Computed values

Compound; Method; Remark; Static dielectric constant
Se-Ge-As glass (6 at.% Ge and 5 at.% As, balance Se); DFT-r2SCAN; a learned potential made the glass; 8.64
Zr27.1Lu13.4O29.7N29.7 glass; DFT-r2SCAN; a learned potential made the glass; 22.8
silicon sodium oxide glass (Si0.66Na0.34O1.49); DFT-r2SCAN; a learned potential made the glass; 5.41
amorphous In73Sn14Ga13 oxide; DFT-r2SCAN; a learned potential made the glass; 15.3
hafnium lanthanum aluminum titanium oxide glass (Hf0.54La0.24Al0.11Ti0.11O1.825); DFT-r2SCAN; a learned potential made the glass; 20.6
Te-Ge-S-Se glass (28 at.% Ge, 17 at.% S and 10 at.% Se, balance Te); DFT-r2SCAN; a learned potential made the glass; 15.4
As-Se-Ge glass (35 at.% Se and 25 at.% Ge, balance As); DFT-r2SCAN; a learned potential made the glass; 13.2
amorphous Hf76Mg13Al6Si5 oxide; DFT-r2SCAN; a learned potential made the glass; 16.9